Calculated properties

| compound | symmetry | theory | surface energy γ [J/m²] |
|---|---|---|---|
| monoclinic Cu2SnSe2S(13-1) surface | No. 9 | r²SCAN | 0.34 |